With PET-MAD (a learned potential, unrelaxed), we obtain for substitutional As on Si site 4 (2 Ti, 1 Ge and 2 Si neighbors) in the amorphous Ti0.50(Si,Ge)0.50 contact layer on Si0.5Ge0.5 (sample 11) a bulk-to-site segregation energy of -0.799 eV.
Calculations on In substituting for Si in plane 2 (site 4, 4 Si neighbors) at the a-Ti0.50Si0.50/Si interface, sample 24 with PET-MAD (a learned potential, unrelaxed) yield a bulk-to-site segregation energy of -0.251 eV.